[DFT (LDA)] ordered Si0.5Ge0.5O2 in I4_1md: formation energy per atom = -2.61 eV atom⁻¹